{"compound": "hexagonal EuCo2Al9", "space_group": "P6/mmm", "method": "r2SCAN meta-GGA", "Al 3p orbital occupancy per atom": 2.2, "mean energy of the filled aluminum 3p states measured from the Fermi level [eV]": -3.71}
{"compound": "orthorhombic V3WRu2", "space_group": "Cmmm", "method": "r2SCAN meta-GGA", "V 3d orbital occupancy per atom": 3.8, "mean energy of the filled vanadium 3d states measured from the Fermi level [eV]": -2.67, "W 5d orbital occupancy per atom": 5.1, "mean energy of the filled tungsten 5d states measured from the Fermi level [eV]": -2.90, "Ru 4d orbital occupancy per atom": 7.3, "mean energy of the filled ruthenium 4d states measured from the Fermi level [eV]": -3.54}
{"compound": "Y6AuBi2", "space_group": "P-62m", "method": "r2SCAN+rVV10", "Bi 6p orbital occupancy per atom": 3.8, "mean energy of the filled bismuth 6p states measured from the Fermi level [eV]": -3.19}
{"compound": "Mo6Fe3PtN2", "space_group": "P21", "method": "r2SCAN meta-GGA", "N 2p orbital occupancy per atom": 4.0, "mean energy of the filled nitrogen 2p states measured from the Fermi level [eV]": -6.48}
{"compound": "hexagonal Mg3Pt", "space_group": "P63/mmc", "method": "r2SCAN meta-GGA", "Pt 5d orbital occupancy per atom": 9.5, "mean energy of the filled platinum 5d states measured from the Fermi level [eV]": -3.42}
{"compound": "orthorhombic KBi3O4Cl2", "space_group": "Cmcm", "method": "r2SCAN meta-GGA", "K 3p orbital occupancy per atom": 6.0, "band center ε_3p − E_VBM of occupied K states [eV]": -11.28, "Bi 6s orbital occupancy per atom": 1.7, "band center ε_6s − E_VBM of occupied Bi states [eV]": -8.10, "Bi 6p orbital occupancy per atom": 1.4, "band center ε_6p − E_VBM of occupied Bi states [eV]": -3.05}
{"compound": "C12H24Si3", "space_group": "Fdd2", "method": "r2SCAN+rVV10", "Si 3p orbital occupancy per atom": 1.9, "C 2p orbital occupancy per atom": 3.5, "band center ε_2p − E_VBM of occupied C states [eV]": -2.69, "H 1s orbital occupancy per atom": 0.8, "band center ε_1s − E_VBM of occupied H states [eV]": -5.07}
{"compound": "triclinic C12H34Cl2N2O2", "space_group": "P-1", "method": "r2SCAN+rVV10", "C 2p orbital occupancy per atom": 3.1, "band center ε_2p − E_VBM of occupied C states [eV]": -4.40, "H 1s orbital occupancy per atom": 0.6, "band center ε_1s − E_VBM of occupied H states [eV]": -4.73, "O 2p orbital occupancy per atom": 5.0, "band center ε_2p − E_VBM of occupied O states [eV]": -2.84}
{"compound": "Nb2IrTe6", "space_group": "C2/m", "method": "r2SCAN+rVV10", "Ir 5d orbital occupancy per atom": 8.1, "mean energy of the filled iridium 5d states measured from the Fermi level [eV]": -2.76, "Nb 4d orbital occupancy per atom": 4.3, "mean energy of the filled niobium 4d states measured from the Fermi level [eV]": -2.12, "Te 5s orbital occupancy per atom": 1.8, "mean energy of the filled tellurium 5s states measured from the Fermi level [eV]": -11.31}
{"compound": "rhombohedral FePd3Sb8", "space_group": "R-3", "method": "r2SCAN meta-GGA", "Fe 3d orbital occupancy per atom": 6.7, "mean energy of the filled iron 3d states measured from the Fermi level [eV]": -2.62, "Pd 4d orbital occupancy per atom": 9.2, "mean energy of the filled palladium 4d states measured from the Fermi level [eV]": -3.73, "Sb 5s orbital occupancy per atom": 1.7, "mean energy of the filled antimony 5s states measured from the Fermi level [eV]": -9.21}
{"compound": "monoclinic C14H12O10Pb2S2", "space_group": "P21/c", "method": "r2SCAN+rVV10", "Pb 6s orbital occupancy per atom": 1.9, "band center ε_6s − E_VBM of occupied Pb states [eV]": -5.05, "Pb 6p orbital occupancy per atom": 0.8, "band center ε_6p − E_VBM of occupied Pb states [eV]": -4.20, "H 1s orbital occupancy per atom": 0.7, "band center ε_1s − E_VBM of occupied H states [eV]": -5.09}
{"compound": "LiHf2Al9", "space_group": "P4/mmm", "method": "r2SCAN meta-GGA", "Hf 5d orbital occupancy per atom": 3.6, "mean energy of the filled hafnium 5d states measured from the Fermi level [eV]": -2.83, "Al 3p orbital occupancy per atom": 2.2, "mean energy of the filled aluminum 3p states measured from the Fermi level [eV]": -4.00}
{"compound": "Sc3Mg3Pd2Au", "space_group": "P-62m", "method": "r2SCAN meta-GGA", "Sc 3d orbital occupancy per atom": 1.8, "mean energy of the filled scandium 3d states measured from the Fermi level [eV]": -1.77, "Pd 4d orbital occupancy per atom": 9.4, "mean energy of the filled palladium 4d states measured from the Fermi level [eV]": -3.53, "Au 5d orbital occupancy per atom": 9.7, "mean energy of the filled gold 5d states measured from the Fermi level [eV]": -5.59}
{"compound": "tetragonal ordered YIr2Ge1.5Si0.5", "space_group": "P-4m2", "method": "r2SCAN meta-GGA", "Ge 4p orbital occupancy per atom": 2.8, "mean energy of the filled germanium 4p states measured from the Fermi level [eV]": -4.29, "Si 3p orbital occupancy per atom": 2.7, "mean energy of the filled silicon 3p states measured from the Fermi level [eV]": -4.14}
{"compound": "orthorhombic Sr2Pt6GeP", "space_group": "Pmmn", "method": "r2SCAN meta-GGA", "P 3p orbital occupancy per atom": 3.6, "mean energy of the filled phosphorus 3p states measured from the Fermi level [eV]": -5.30}
{"compound": "orthorhombic Ba2Pt3Ge5", "space_group": "Ibam", "method": "r2SCAN meta-GGA", "Ge 4p orbital occupancy per atom": 2.9, "mean energy of the filled germanium 4p states measured from the Fermi level [eV]": -3.36}